{"formula": "Sb on a Si site at the Σ5 (310)[001] symmetric tilt grain boundary of CaF2-type NiSi2", "case": "A = 0.92 nm² per solute", "xc": "RPBE", "remark": "not checked against measurements", "segregation energy from a substitutional site in bulk NiSi2 (negative if bound) (most stable site) [eV]": -1.08}
{"formula": "S substituting for Ni at the metastable form of the coincidence interface of Si-terminated NiSi2(111) with N-terminated TiN(111)", "case": "Ni replaced by a solute atom 1.5 Å from the interface, coverage one solute per 0.88 nm², 7 and 12 surface cells matched, relative rotation 10.9°, TiN strained -2.8% and -2.8%", "xc": "r2SCAN", "remark": "not checked against measurements; an idealized interface, with no sites tried inside the TiN; the clean interface may be only metastable", "segregation energy from a substitutional site in bulk NiSi2 (negative if bound) [eV]": -3.40}